Simulation summary

PBE0-D3(BJ)/SMD//B3LYP-D4 run on HF-induced splitting of YCl2(H2O)-OY(OH)2(H2O) (Y2O3 model cluster) at its Y–O bond with H3O⁺ as co-reactant under aqueous conditions, route starting with metal binding of the new group, in 1 M pre-associated etchant with 3 extra explicit solvent waters (remark: this method missed its lab check; the metal has fewer neighbors than in many solids, so may react far more easily than its film; the metal may hold too few waters; ωB97M-V's barriers on metals are below measured ones; forms with a further bridge, which can be much lower, were left out) finished: overall free-energy barrier ΔG‡ (25 °C, largest climb from the reactants or any earlier minimum) = 35.9 kJ mol⁻¹, log10 of the pseudo-first-order Eyring rate constant per bond in s⁻¹ at 25 °C and 1 mol/L preassociated etchant = 6.5
ωB97M-V/C-PCM//B3LYP-D4 run on aqueous reaction Si(OH)3-NH2 + H3PO4 + H3O⁺ (Si–N cleavage, silicon nitride cluster model), associative route in 1 M pre-associated etchant with 3 extra explicit solvent waters (remark: this method missed its lab check; ωB97M-V's Si-N barriers are far below those from measured etch rates) finished: overall free-energy barrier ΔG‡ (25 °C, largest climb from the reactants or any earlier minimum) = 25.7 kJ mol⁻¹, log10 of the pseudo-first-order Eyring rate constant per bond in s⁻¹ at 25 °C and 1 mol/L preassociated etchant = 8.3
DLPNO-CCSD(T)/CBS//B3LYP-D4 plus ωB97M-V/SMD solvation run on the aqueous cleavage of the Si-C bond of SiF3-CH2CH2SiH3 (a cluster model of SiC or SiCO) by F⁻, 3 further explicit waters, etchant at 1 mol/L, associative path (remark: this method missed its lab check) finished: maximum Gibbs energy rise from the reactants or any on- or off-path minimum to a later transition state at 25 °C = 131.4 kJ mol⁻¹, per-bond log10 TST rate (rate in s⁻¹) for 1 M etchant at T = 25 °C = -10.2
PBE0-D3(BJ)/SMD//B3LYP-D4 run on water attack that cleaves the Hf–N bond of the oxidized hafnium nitride surface model Hf(OH)3-NH2 in an aqueous medium, +3 explicit H2O, pure H2O, hydrolysis (remark: this method missed its lab check; the metal has fewer neighbors than in many solids, so may react far more easily than its film; the metal may hold too few waters; ωB97M-V's barriers on metals are below measured ones) finished: overall free-energy barrier ΔG‡ (25 °C, largest climb from the reactants or any earlier minimum) = 53.3 kJ mol⁻¹, base-10 logarithm of the per-bond Eyring rate (s⁻¹) in neat water at 25 °C = 3.5
ωB97M-V/SMD//B3LYP-D4 run on Si(OH)3-OSi(CH3)3 (cluster model of a silylated oxide or low-k film) undergoing Si-O bond cleavage by F⁻ in water, 3 additional explicit water molecules, 1 M etchant, associative mechanism (remark: this method missed its lab check) finished: overall free-energy barrier ΔG‡ (25 °C, largest climb from the reactants or any earlier minimum) = 75.6 kJ mol⁻¹, per-bond log10 TST rate (rate in s⁻¹) for 1 M etchant at T = 25 °C = -0.4, log_10 of the per-bond second-order Eyring rate constant (M⁻¹ s⁻¹) at 25 °C in the dilute limit = -0.4
PBE0-D3(BJ)/SMD//B3LYP-D4 run on aqueous cleavage of the Si-C bond of Si(OH)3-CH2F (a cluster model of a low-k film, as made or after a plasma) by F⁻, 3 additional explicit water molecules, 1 M etchant, associative mechanism (remark: this method missed its lab check) finished: overall free-energy barrier ΔG‡ (25 °C, largest climb from the reactants or any earlier minimum) = 134.2 kJ mol⁻¹, per-bond log10 TST rate (rate in s⁻¹) for 1 M etchant at T = 25 °C = -10.7
PBE0-D3(BJ)/SMD//B3LYP-D4 run on Si–N bond cleavage in Si(CH3)(NH2)2-NHSiH3 (a cluster model of SiCN) by H2F3⁻ in aqueous solution, 1 M etchant, 3 more waters treated explicitly, associative channel, distinct from the lowest-lying path found (remark: this method missed its lab check; rough, as a constrained structure stands in for a saddle; ωB97M-V's Si-N barriers are far below those from measured etch rates) finished: overall free-energy barrier ΔG‡ (25 °C, largest climb from the reactants or any earlier minimum) = 38.8 kJ mol⁻¹
ωB97M-V/SMD//B3LYP-D4 run on aqueous Si(OSiH3)F2-OSiH3 + F⁻ reaction (Si–O cleavage, SiO2 cluster model), 1 M etchant, 3 more waters treated explicitly, associative channel, distinct from the lowest-lying path found (remark: this method missed its lab check) finished: overall free-energy barrier ΔG‡ (25 °C, largest climb from the reactants or any earlier minimum) = 57.2 kJ mol⁻¹
ωB97M-V/SMD//B3LYP-D4 run on Si–O bond cleavage in Si(OSiH3)(OH)F-OSiH3 (a cluster model of SiO2) by H2F3⁻ in aqueous solution, 3 additional explicit water molecules, 1 M etchant, associative mechanism (remark: this method missed its lab check) finished: overall free-energy barrier ΔG‡ (25 °C, largest climb from the reactants or any earlier minimum) = 34.9 kJ mol⁻¹, per-bond log10 TST rate (rate in s⁻¹) for 1 M etchant at T = 25 °C = 6.7, log_10 of the per-bond second-order Eyring rate constant (M⁻¹ s⁻¹) at 25 °C in the dilute limit = 6.7
LC-ωPBE-D3(BJ)/SMD//B3LYP-D4 run on the aqueous cleavage of the Ge-O bond of Ge(OH)3-OSiH3 (a cluster model of SiGe's oxide) by HF, 6 further explicit waters, etchant at 1 mol/L, associative path (remark: this method missed its lab check) finished: overall free-energy barrier ΔG‡ (25 °C, largest climb from the reactants or any earlier minimum) = 41.4 kJ mol⁻¹, per-bond log10 TST rate (rate in s⁻¹) for 1 M etchant at T = 25 °C = 5.5
ωB97M-V/C-PCM//B3LYP-D4 run on Ge-Sn bond oxidation in an aqueous medium with HO2⁻ as the oxidant (GeSn represented by a GeF3-SnH3 cluster), 3 additional explicit water molecules, 1 M etchant, stepwise oxidation, alternative to the lowest pathway found (remark: this method missed its lab check; rough, as a constrained structure stands in for a saddle; probably too high, as this functional overestimates saddles with a long O-O bond) finished: overall free-energy barrier ΔG‡ (25 °C, largest climb from the reactants or any earlier minimum) = 79.1 kJ mol⁻¹
LC-ωPBE-D3(BJ)/SMD//B3LYP-D4 run on the aqueous cleavage of the Ge-H bond of GeH2(GeH3)-H (a cluster model of germanium) by HF2⁻ with NH4⁺, 3 further explicit waters, etchant at 1 mol/L, its parts already together, direct path with no adduct (remark: this method missed its lab check; ωB97M-V's barriers for Ge and SiGe are far above those from measured etch rates) finished: overall free-energy barrier ΔG‡ (25 °C, largest climb from the reactants or any earlier minimum) = 131.0 kJ mol⁻¹, log10 of the pseudo-first-order Eyring rate constant per bond in s⁻¹ at 25 °C and 1 mol/L preassociated etchant = -10.2
LC-ωPBE-D3(BJ)/SMD//B3LYP-D4 run on Si(CH3)2(OH)-OH + H2O reaction (aqueous, H3PO4-assisted, Si-O cleavage, low-k OSG cluster model), 1 M etchant, +3 explicit H2O, direct reaction, no adduct formed (remark: this method missed its lab check) finished: overall free-energy barrier ΔG‡ (25 °C, largest climb from the reactants or any earlier minimum) = 86.8 kJ mol⁻¹, per-bond log10 TST rate (rate in s⁻¹) for 1 M etchant at T = 25 °C = -2.4
LC-ωPBE-D3(BJ)/SMD//B3LYP-D4 run on the aqueous cleavage of the Si-Si bond of Si(SiH3)F2-SiH3 (a cluster model of silicon) by HO2⁻ (keeping its O-O bond), 3 further explicit waters, etchant at 1 mol/L, associative path (remark: this method missed its lab check; another of the molecules may react from a side branch more easily) finished: overall free-energy barrier ΔG‡ (25 °C, largest climb from the reactants or any earlier minimum) = 69.1 kJ mol⁻¹, per-bond log10 TST rate (rate in s⁻¹) for 1 M etchant at T = 25 °C = 0.7
PBE0-D3(BJ)/SMD//B3LYP-D4 run on H3PO4-mediated Ga–O bond scission in the Ga2O3 model cluster Ga(OH)F(H2O)-OGa(OH)2(H2O) in water, plus 3 explicit H2O, etchant conc. 1 M, route beginning with attachment of the incoming group to the metal (remark: this method missed its lab check; the metal has fewer neighbors than in many solids, so may react far more easily than its film; the metal may hold too few waters; ωB97M-V's barriers on metals are below measured ones; forms with a further bridge, which can be much lower, were left out) finished: overall free-energy barrier ΔG‡ (25 °C, largest climb from the reactants or any earlier minimum) = 48.6 kJ mol⁻¹, per-bond log10 TST rate (rate in s⁻¹) for 1 M etchant at T = 25 °C = 4.3
PBE0-D3(BJ)/SMD//B3LYP-D4 run on Si–N bond cleavage in SiF3-NHCH3 (a cluster model of SiCN) by HF2⁻ in aqueous solution, 3 additional explicit water molecules, 1 M etchant, associative mechanism (remark: this method missed its lab check; ωB97M-V's Si-N barriers are far below those from measured etch rates) finished: overall free-energy barrier ΔG‡ (25 °C, largest climb from the reactants or any earlier minimum) = 59.7 kJ mol⁻¹, per-bond log10 TST rate (rate in s⁻¹) for 1 M etchant at T = 25 °C = 2.3